DFT results

Compound	Symmetry	Theory	Bulk modulus [GPa]
SrGe2As2	#105	DFT (r2SCAN)	51
SeO2	#135	r²SCAN+rVV10	32
sulvanite-type Cu3VTe4	-	r²SCAN+rVV10	37
BiInGe2Te6	#146	r²SCAN+rVV10	25
Mg6CuAg2In2Al	#123	DFT (r2SCAN)	59
Sc3P2Te	#194	r²SCAN+rVV10	93
SnSb	#194	r²SCAN+rVV10	28
Y3Ta3NiOsIr4Sb6	#25	DFT (r2SCAN)	143
MgTiIr2	#225	DFT (r2SCAN)	215
güggenite (Cu2MgO3)	-	r²SCAN+U+rVV10	120
Zn3SiP2Se2	#115	r²SCAN+rVV10	81
Re3Ni	Pm-3m	DFT (r2SCAN)	356
LiRu7Rh4	P-6m2	DFT (r2SCAN)	239
CsCoMn2O6	C2/m	r²SCAN+U	69
Cu2AuTaTe4	Pma2	r²SCAN+rVV10	36
Cd2ZnAlSi2As5S	#1	DFT (r2SCAN)	68
ordered In0.25Ga0.75Se	#186	r²SCAN+rVV10	31
RuVO4	Cmmm	DFT (r2SCAN)	254
Ba8Rh2Pt	#12	r²SCAN+rVV10	13
Ni3In2Sn	P6/mmm	DFT (r2SCAN)	122
Ag2TiO3	#63	r²SCAN+U	50
Sr3W2O7	#139	DFT (r2SCAN)	166
TlPbF3	#221	r²SCAN+rVV10	50
BaRh2Sb2	#139	DFT (r2SCAN)	65